O vacancy with added F near the amorphous SiO2/amorphous InGaZnO4 interface, d_int = 3.3 Å (in a-InGaZnO4, from interface #1) by DFT-HSE06 (remark: one site in one model; includes a wider rearrangement of the stack; a lower structure may be missing; not checked against measurements) -> F binding energy relative to interstitial F 5.1 Å into a-InGaZnO4, positive if bound, EF at the VBM of a-InGaZnO4 -1.58 eV, binding energy (positive if bound) relative to interstitial F 5.1 Å into the amorphous InGaZnO4, Fermi level at mid-gap of amorphous InGaZnO4 1.04 eV, binding energy of F relative to interstitial F at 5.1 Å into the amorphous InGaZnO4, positive for bound, EF at the a-InGaZnO4 CBM 1.45 eV